{"formula": "BeZnTe₂", "sg": "P3m1, no. 156", "case": "neutral antisite Zn on the Te sublattice (next to 1 Be and 3 Zn), 36-atom cell, chemical potentials of the pure elements", "xc": "HSE06", "defect formation enthalpy ΔH_f [eV]": 3.68}
{"formula": "Mg₃AgIn", "sg": "Pm3̄m, no. 221", "case": "neutral antisite Ag on the In sublattice, 30-atom cell, chemical potentials of the pure elements", "xc": "TM", "remark": "doubtful: it includes the strain energy of another functional's geometry", "defect formation enthalpy ΔH_f [eV]": -0.14}
{"formula": "LiVF₄", "sg": "Cmmm, no. 65", "case": "neutral vacancy on the vanadium sublattice, 24-atom cell, chemical potentials of the pure elements", "xc": "PBEsol", "defect formation enthalpy ΔH_f [eV]": 5.05}
{"formula": "Ti6CuZn", "sg": "P4/mmm", "case": "neutral Ti vacancy (next to 8 Ti and 4 Zn), 32-atom cell, from the pure elements", "xc": "PET-OMat-S (machine-learned potential)", "defect formation enthalpy ΔH_f [eV]": 1.96}